Calculated properties

MgMnBr6 (P-31m)
functional: r2SCAN+U+rVV10
magnetic polarization J: 0.15 T

orthorhombic Bi1 Li5 S4 (Immm, no. 71)
functional: r2SCAN shifted to the HSE06 gap
long-wavelength refractive index: 2.43
ε_inf: 5.93
RI at 589 nm: 2.63
long-wavelength birefringence: 0.062
refractive-index anisotropy at 589 nm: 0.101
E_onset (direct absorption, α = 1/μm): 2.71 eV

tetragonal Ir3 La2 Si4 Ta1 (P-4m2, no. 115)
functional: r²SCAN
unscreened Drude plasma energy: 3.46 eV
smallest eigenvalue of the unscreened plasma frequency tensor: 2.32 eV
lowest plasmon frequency: 16.23 eV
solar-weighted absorptance of an optically thick sample: 46 %
daylight transmittance of a 10 nm film: 30 %
hyperbolic bandwidth: 0.00 eV

orthorhombic Ca1 Cu10 Ni2 (Fmmm, no. 69)
functional: r²SCAN
plasma energy: 4.75 eV
√⟨v_F²⟩: 5.29 ×10⁵ m/s
figure of merit ρ_0λ: 12.1 ×10⁻¹⁶ Ω m²
min. plasma freq.: 4.65 eV
highest plasma frequency ω_p in any direction: 4.80 eV
product of bulk resistivity and mean free path (ρ_0λ) along the optimal axis: 11.2 ×10⁻¹⁶ Ω m²

cubic In1 Ir1 Ru1 Ti1 (F-43m, no. 216), 99Ru Mössbauer resonance
functional: r²SCAN
chemical isomer shift of Ru relative to ruthenium metal: -0.52 mm/s
signed quadrupole coupling constant (QCC) of Ru: 0.00 mm/s

cubic Cr1 Mn1 Nb1 V1 (F-43m, no. 216)
functional: r²SCAN
3d-projected electron count per Mn site in the occupied bands: 5.8
centre of gravity of the occupied Mn 3d states with respect to the Fermi energy: -2.03 eV

tetragonal Al1 Sr2 Zn7 (P-4m2, no. 115)
functional: r²SCAN
shortest Zn–Zn distance: 2.56 angstrom
d_NN(Zn–Al): 2.60 angstrom
d_NN(Sr–Zn): 3.31 angstrom

double perovskite Ba2DyReO6
functional: r²SCAN
remark: 4f moments left out
d ln M/d ln V: 0.39
bulk modulus of elasticity: 157 GPa

monoclinic B2 Ba2 Pb1 S6 (C2/m, no. 12)
functional: r2SCAN+rVV10
average QTAIM atomic volume of Ba: 27.1 Å^3
average QTAIM atomic volume of Pb: 24.1 Å^3
average QTAIM atomic volume of B: 4.5 Å^3
average QTAIM atomic volume of S: 30.5 Å^3

orthorhombic Pt2 Sc1 Sn1 (Cmcm, no. 63)
functional: r²SCAN
EFG V_zz (Sc): 2.93 ×10²¹ V/m²
(V_xx − V_yy)/V_zz at the Sc site: 0.32
unsigned quadrupole coupling constant (QCC) of Sc: 15.6 MHz
highest pure quadrupole resonance frequency of scandium: 3.30 MHz
EFG V_zz (Sn): 14.1 ×10²¹ V/m²
(V_xx − V_yy)/V_zz at the Sn site: 0.00

olivine LiFeAsO4 (Pnma, no. 62)
functional: r2SCAN+U
Néel temperature: 32 K
T_MFA: 48 K
Curie–Weiss θ: -61 K
magnon band width: 7.0 meV
highest magnon speed: 2.3 km s⁻¹

cubic Ag1 Br6 Cs2 Gd1 (Fm-3m, no. 225), 155Gd Mössbauer resonance
functional: r2SCAN+rVV10
Gd Mössbauer isomer shift with respect to a source in SmPd3: 0.51 mm/s
signed quadrupole coupling constant (QCC) of Gd: 0.00 mm/s